r2SCAN+rVV10 run on C16H14BN6Tl (P21, No. 4) finished: bulk-to-shear modulus ratio = 3.52, v_l = 2.89 km s⁻¹, shear wave velocity = 1.31 km s⁻¹, average sound velocity = 1.48 km s⁻¹, Debye temperature = 202 K, minimum lattice thermal conductivity = 0.65 W/m-K
r²SCAN run on magnesium borohydride (Mg(BH4)2) (P42nm, No. 102) finished: density-of-states mass of conduction electrons = 0.61 m₀, electron effective density of states (Nc) at 300 K = 1.2e+19 cm^-3, CB1–CB2 separation = 0.77 eV, hole effective mass = 3.1 m₀, m*_DOS,h = 4.5 m₀, hole effective density of states (Nv) at 300 K = 2.4e+20 cm^-3
r²SCAN run on Bi2IrZr6 (P-62m, No. 189) finished: average interband contribution to Im(ε) in the 800–2500 nm range = 34
r²SCAN run on La2Ni3PtGe4 (P-4m2) finished: 11 component of the elastic stiffness tensor in Voigt notation = 208 GPa, 12 component of the elastic stiffness tensor in Voigt notation = 58.4 GPa, 13 component of the elastic stiffness tensor in Voigt notation = 104 GPa, 33 component of the elastic stiffness tensor in Voigt notation = 176 GPa, 44 component of the elastic stiffness tensor in Voigt notation = 78.0 GPa, 66 component of the elastic stiffness tensor in Voigt notation = 32.7 GPa